Calculated properties

rhombohedral F2HNa [R-3m, rhombohedral] | GW (G0W0@PBE) | theoretical band gap: 11.50 eV
orthorhombic BiCu3S3 [P212121, orthorhombic], -2.4% biaxial strain parallel to (100) | hybrid DFT (HSE06) | theoretical band gap: 1.31 eV [experiment: unstrained BiCu3S3 (P212121): optical gap 1.45 eV (approximate value)]
hexagonal delafossite CuO2Sc, -1.2% biaxial strain parallel to (10-10) | DFT (PBEsol) | theoretical band gap: 2.28 eV [experiment: unstrained CuO2Sc (phase not stated): optical gap 3.3 eV]
monoclinic Al2S3 [Cc, monoclinic], -4.5% biaxial strain parallel to (001) | DFT (PBEsol) | theoretical band gap: 2.56 eV [experiment: unstrained Al2S3 (wurtzite): band gap 4.1 eV (298 K)]
orthorhombic BaO6SrTi2 [Imm2, orthorhombic] | DFT (PBE) | theoretical band gap: 2.05 eV [experiment: Ba0.5Sr0.5TiO3 (alloy, Pm-3m): optical gap 3.2 eV (film, spin-coated at 8000 rpm on Si(100), annealed 850 C, reflectance Tauc plot)]
trigonal BInNP [P3m1, trigonal] | SCAN (remark: doubtful: the gap is so narrow that the bands may be crossed or inverted) | theoretical band gap: 0.12 eV
AlGa2Sb3S9, sheet | DFT (PBE) | theoretical band gap: 0.97 eV
hexagonal Ir11Ni [P-6m2, hexagonal], under 2 GPa | DFT (PBE) | theoretical band gap: 0.00 eV